{"compound": "Ge4 La1 Pt2 Sr1", "space_group": "Amm2, #38", "method": "r2SCAN", "average QTAIM charge of Sr [e]": 1.41, "average QTAIM charge of La [e]": 1.59, "average QTAIM charge of Pt [e]": -1.25, "average QTAIM charge of Ge [e]": -0.13}
{"compound": "Al3 Sr1 Zn1", "space_group": "Cmcm, #63", "method": "r2SCAN", "average QTAIM charge of Sr [e]": 1.32, "average QTAIM charge of Zn [e]": -1.42, "average QTAIM charge of Al [e]": 0.03}
{"compound": "Se4 Sn2 Sr1", "space_group": "I222, #23", "method": "r2SCAN+rVV10", "average QTAIM charge of Sr [e]": 1.54, "average QTAIM charge of Sn [e]": 1.06, "average QTAIM charge of Se [e]": -0.91}
{"compound": "Cs1 Cu1 Np1 Po3", "space_group": "Cmcm, #63", "method": "r2SCAN+rVV10", "average QTAIM charge of Cs [e]": 0.75, "average QTAIM charge of Np [e]": 1.56, "average QTAIM charge of Cu [e]": 0.10, "average QTAIM charge of Po [e]": -0.80}
{"compound": "Ba1 Cr2 O8 Y1", "space_group": "C2, #5", "method": "r2SCAN+U", "average QTAIM charge of Ba [e]": 1.69, "average QTAIM charge of Y [e]": 2.31, "average QTAIM charge of Cr [e]": 2.17, "average QTAIM charge of O [e]": -1.04}
{"compound": "Au2InAl", "space_group": "R-3m", "method": "r2SCAN", "average QTAIM charge of Au [e]": -1.22, "average QTAIM charge of In [e]": 0.50, "average QTAIM charge of Al [e]": 1.94}
{"compound": "C20H18I2N2O6Pd", "space_group": "P-1, #2", "method": "r2SCAN+rVV10", "average QTAIM charge of N [e]": -1.57, "average QTAIM charge of H [e]": 0.14, "average QTAIM charge of Pd [e]": 0.44, "average QTAIM charge of C [e]": 0.40, "average QTAIM charge of O [e]": -1.20, "average QTAIM charge of I [e]": -0.31}
{"compound": "Al4 Au1 Rh1 Y2", "space_group": "Amm2, #38", "method": "r2SCAN", "average QTAIM charge of Y [e]": 1.64, "average QTAIM charge of Rh [e]": -3.60, "average QTAIM charge of Au [e]": -3.41, "average QTAIM charge of Al [e]": 0.93}
{"compound": "Cu1 Pd14 Sc1", "space_group": "P4/mmm, #123", "method": "r2SCAN", "average QTAIM charge of Sc [e]": 1.65, "average QTAIM charge of Pd [e]": -0.14, "average QTAIM charge of Cu [e]": 0.31}
{"compound": "Ag1 Ga2 Sn2", "space_group": "P4/mbm, #127", "method": "r2SCAN", "average QTAIM charge of Ag [e]": -0.19, "average QTAIM charge of Ga [e]": -0.07, "average QTAIM charge of Sn [e]": 0.16}
{"compound": "C2H10CrN2O4", "space_group": "P2_12_12_1, #19", "method": "r2SCAN+U+rVV10", "average QTAIM charge of N [e]": -1.18, "average QTAIM charge of H [e]": 0.34, "average QTAIM charge of Cr [e]": 2.18, "average QTAIM charge of C [e]": 0.31, "average QTAIM charge of O [e]": -0.95}
{"compound": "Fe1 La3 Li1 O8 Sr1", "space_group": "Amm2, #38", "method": "r2SCAN+U", "average QTAIM charge of Li [e]": 0.89, "average QTAIM charge of Sr [e]": 1.59, "average QTAIM charge of La [e]": 2.11, "average QTAIM charge of Fe [e]": 1.88, "average QTAIM charge of O [e]": -1.34}
{"compound": "Ba8Rh3Se", "space_group": "R-3m", "method": "r2SCAN+rVV10", "average QTAIM charge of Ba [e]": 0.88, "average QTAIM charge of Rh [e]": -1.76, "average QTAIM charge of Se [e]": -1.45}
{"compound": "LaInS3", "space_group": "P21/m", "method": "r2SCAN", "average QTAIM charge of La [e]": 1.93, "average QTAIM charge of In [e]": 1.44, "average QTAIM charge of S [e]": -1.13}
{"compound": "Au1 Pt4", "space_group": "Immm, #71", "method": "r2SCAN", "average QTAIM charge of Pt [e]": -0.01, "average QTAIM charge of Au [e]": 0.04}
{"compound": "Co1 Ga3 Ni12", "space_group": "P4/mmm, #123", "method": "r2SCAN", "average QTAIM charge of Co [e]": 0.25, "average QTAIM charge of Ni [e]": -0.13, "average QTAIM charge of Ga [e]": 0.45}
{"compound": "C2 Fe1 N7 Sr6", "space_group": "P2_12_12, #18", "method": "r2SCAN", "average QTAIM charge of Sr [e]": 1.47, "average QTAIM charge of Fe [e]": 0.19, "average QTAIM charge of C [e]": 1.58, "average QTAIM charge of N [e]": -1.74}
{"compound": "Cd1 Cl1 Mn1 O2", "space_group": "P2_1/m, #11", "method": "r2SCAN+U", "average QTAIM charge of Cd [e]": 1.30, "average QTAIM charge of Mn [e]": 1.79, "average QTAIM charge of O [e]": -1.20, "average QTAIM charge of Cl [e]": -0.68}
{"compound": "Ta4Fe7Ge6", "space_group": "Im-3m", "method": "r2SCAN", "average QTAIM charge of Ta [e]": 1.20, "average QTAIM charge of Fe [e]": -0.11, "average QTAIM charge of Ge [e]": -0.67}
{"compound": "Hg3TeS2", "space_group": "Cc", "method": "r2SCAN+rVV10", "average QTAIM charge of Hg [e]": 0.45, "average QTAIM charge of Te [e]": -0.16, "average QTAIM charge of S [e]": -0.59}
{"compound": "Ga1 I3 Li1", "space_group": "P2_1/m, #11", "method": "r2SCAN+rVV10", "average QTAIM charge of Li [e]": 0.91, "average QTAIM charge of Ga [e]": 0.76, "average QTAIM charge of I [e]": -0.56}
{"compound": "Y5Ni2Al3", "space_group": "Cmcm", "method": "r2SCAN", "average QTAIM charge of Y [e]": 1.30, "average QTAIM charge of Ni [e]": -2.31, "average QTAIM charge of Al [e]": -0.62}
{"compound": "Ge12 P3 Si17", "space_group": "P1, #1", "method": "r2SCAN", "average QTAIM charge of Ge [e]": -0.14, "average QTAIM charge of Si [e]": 0.31, "average QTAIM charge of P [e]": -1.21}
{"compound": "Cs2AgICl4", "space_group": "Imma", "method": "r2SCAN+rVV10", "average QTAIM charge of Cs [e]": 0.87, "average QTAIM charge of Ag [e]": 0.53, "average QTAIM charge of I [e]": 0.35, "average QTAIM charge of Cl [e]": -0.66}